DFT results

oxygen vacancy near the a-ZrO₂/a-Al₂O₃ interface (site in the amorphous Al₂O₃ film, 0.1 Å off interface 1, bonds to 2 aluminum and 1 zirconium) was studied in TASK (remark: one site in one model; one charge is only metastable; the same calculation in HSE06 missed its lab check), where its thermodynamic transition level ε(-1/-2) relative to the valence band maximum of amorphous ZrO₂ equals 4.93 eV.